DFT (r2SCAN) gives RbHfF5 (space group Cmce) a CBM effective mass of 2.70 m_0.
r2SCAN+U+rVV10 gives C3H11MnNO8P2 (space group P-1) a CBM effective mass of 1.00 m_0.
DFT (r2SCAN) predicts that Ag4SiO4 (space group P4_2/n, tetragonal) has a CBM effective mass of 0.84 m_0.
DFT (r2SCAN) gives CuH2S2O8 (space group P2_1/c, monoclinic) a CBM effective mass of 28.00 m_0.
DFT (r2SCAN) gives VMg3N3 (space group Cmcm, orthorhombic) a CBM effective mass of 0.25 m_0.
r2SCAN+U gives KFe2(HSeO3)(SeO3)3 (space group P2) a CBM effective mass of 17.00 m_0.
r2SCAN+U+rVV10 predicts that CsBiVCl6 (space group P312) has a CBM effective mass of 5.20 m_0.
DFT (r2SCAN) predicts that RbKCl2F2 (space group I4mm) has a CBM effective mass of 2.30 m_0.
DFT (r2SCAN) predicts that HfCuCsS3 (space group Cmcm, orthorhombic) has a CBM effective mass of 0.76 m_0.
DFT (r2SCAN) gives Na6Si2S7 (space group C2/c) a CBM effective mass of 0.37 m_0.
r2SCAN+rVV10 predicts that Rb3Sr2NpTe6 (space group C2/m) has a CBM effective mass of 2.00 m_0.
r2SCAN+rVV10 gives Al2GaInBr8 (space group P-3m1, trigonal) a CBM effective mass of 0.53 m_0.